{"formula": "RuCo2NiSi8", "sg": "P4/mmm", "case": "+2% biaxial strain in the (001) plane", "xc": "r2SCAN meta-GGA", "electrical resistivity at 300 K [μΩ·cm]": 38.2}
{"formula": "orthorhombic Cd3Zn2SSe4", "sg": "Imm2", "xc": "vdW-DF2", "remark": "doubtful: the gap is so narrow that the bands may be inverted", "hole conductivity effective mass (directional harmonic mean) [m₀]": 0.108}
{"formula": "TaPd2", "sg": "I4/mmm", "xc": "r2SCAN meta-GGA", "mean density of states in a window of roughly ±0.2 eV centred on EF [states/eV per atom]": 0.434, "average vF [10⁵ m/s]": 4.631, "ħω_p (directional average) [eV]": 4.265, "bare in-plane plasma frequency ωp,ab [eV]": 4.303, "c-axis unscreened plasma energy [eV]": 4.187, "product of resistivity and electron mean free path, averaged over directions [10⁻¹⁶ Ω m²]": 14.86}
{"formula": "hexagonal Sr2Zn2GeSn", "sg": "P-6m2", "case": "using the Ba2Zn2GeSn cell parameters", "xc": "r2SCAN meta-GGA", "product of resistivity and electron mean free path, averaged over directions [10⁻¹⁶ Ω m²]": 60.04, "basal-plane ρλ [10⁻¹⁶ Ω m²]": 45.23, "ρλ along the c-axis [10⁻¹⁶ Ω m²]": 174.2}